compound & space group & system & method & remark & surface energy σ [J m-2] \\
\hline
SrMg4Ga2(100) & #65 & t_film = 4.5 Å & HISS & doubtful: it includes the strain energy of another functional's geometry & 0.82 \\
Pt5PdCu6(001) & #10 & t_film = 13.0 Å & DFT (r2SCAN) & - & 1.58 \\
Ga2SeTe2(010) & #9 & t_film = 14.0 Å & hybrid DFT (HSE06) & - & 0.45 \\
MgZn3Se3Te & P3m1 & (11-20) surface, 10.3 Å film & DFT (r2SCAN) & - & 0.34 \\
YScNi2Zn(100) & #44 & t_film = 10.3 Å & DFT (r2SCAN) & - & 1.56 \\
IrPt2B2 & C2/m & (100) surface, 12.1 Å film & DFT (r2SCAN) & - & 1.92 \\
VPd2NiGe2(001) & #115 & t_film = 19.9 Å & MACE-MPA-0 (machine-learned potential) & - & 0.87 \\
RuRh2Pt(100) & #119 & t_film = 9.5 Å & TM & doubtful: it includes the strain energy of another functional's geometry & 3.08 \\
Ca3InO(11-20) & #194 & t_film = 10.2 Å & DFT (r2SCAN) & - & 0.96 \\
ordered Ba0.5Sr0.5MgBi2(100) & #107 & t_film = 4.6 Å & DFT (PBEsol) & - & 0.53 \\
Ru4FeGa5(101) & #123 & t_film = 11.7 Å & hybrid DFT (HSE06) & doubtful: it includes the strain energy of another functional's geometry & 2.28 \\
Ba3MoO6(010) & #12 & t_film = 6.0 Å & DFT (r2SCAN) & - & 0.58 \\
W2RuNi2Si4(11-20) & #156 & t_film = 3.9 Å & HISS & doubtful: it includes the strain energy of another functional's geometry & 2.01 \\
ZrCu2Ga(110) & #225 & t_film = 8.7 Å & rev-vdW-DF2 & doubtful: it includes the strain energy of another functional's geometry & 1.73 \\
CeIrGe3(100) & #107 & t_film = 8.7 Å & PET-OMat-S (machine-learned potential) & - & 0.85 \\
La3AuAl3Si2(10-10) & #189 & t_film = 18.7 Å & mBEEF & doubtful: it includes the strain energy of another functional's geometry & 0.81 \\
AcTlSe2(11-20) & #166 & t_film = 4.5 Å & sX-LDA & doubtful: it includes the strain energy of another functional's geometry & 0.52 \\
IrSbAs(110) & #14 & t_film = 8.5 Å & r²SCAN+D3(BJ)-ATM & - & 1.85 \\
MgAu8Al2 & C2/m & (001) surface, 12.4 Å film & hybrid DFT (HSE06) & doubtful: it includes the strain energy of another functional's geometry & 1.04 \\
ZrRh3Zn2(10-10) & #164 & t_film = 11.3 Å & DFT (PBEsol) & - & 2.24 \\
Au6Ag5In(001) & #71 & t_film = 12.2 Å & DFT (PBEsol) & - & 1.20 \\
Hf5Fe4Zn(101) & #123 & t_film = 12.2 Å & vdW-DF3-opt1 & doubtful: it includes the strain energy of another functional's geometry & 2.77 \\
WVO4(100) & #113 & t_film = 9.4 Å & DFT-LDA & doubtful: it includes the strain energy of another functional's geometry & 1.60 \\
Sr3Au2Sn2(001) & #12 & t_film = 22.7 Å & optPBE-vdW & doubtful: it includes the strain energy of another functional's geometry & 0.72 \\